DFT results

With DFT-r2SCAN, we obtain for BaCe2O6Sr in P2_1/m a volume of 17 Å^3/atom. Calculations on LiO6Si2Yb in C2/c with DFT-PBEsol yield an energy to promote an f electron to empty band states (Hubbard-I limit) of 8.0 eV. Calculations on Zr2N2Te in I4/mmm with r²SCAN+rVV10 yield a volume of 17 Å^3/atom. With DFT-HSE06, we obtain for 4H-stannic selenide a calculated band gap of 0.8 eV. In experiments on SnSe2 (trigonal, P-3m1), the band gap is 0.97 eV. With DFT-r2SCAN, we obtain for Ba2LaO6Ru in P1 a calculated band gap of 1.4 eV. With DFT-r2SCAN, we obtain for Sc2ZrAg in P4/mmm a volume of 22 Å^3/atom. Calculations on CoGe2MnSr in P4/nmm with DFT-r2SCAN yield a maximum on-site magnetic moment of 3.69 Bohr magnetons, a magnetization of 0.00 T, an absolute DOS spin polarization at E_F of 0.0 % and a lowest energy among non-FM spin configurations, referenced to FM of -92 meV per magnetic atom. With DFT-r2SCAN, we obtain for KLiO6V2 in C2/c a volume of 14 Å^3/atom. Calculations on RbHgAs in P63/mmc with DFT-HSE06 yield a calculated band gap of 0.0 eV. Calculations on B7K2MgP9 in P1 with r²SCAN+rVV10 yield a formation energy of -0.5 eV per atom. With DFT-r2SCAN, we obtain for Au2LaSi2Y in P-6m2 a compression modulus of 99 GPa. With DFT-r2SCAN, we obtain for LiTaO2F2 in Cmmm a theoretical density of 6.35 g/cm^3, an E_hull (compound itself excluded from the hull) of 68 meV/atom and a cohesive energy (E_coh) of 6.00 eV per atom.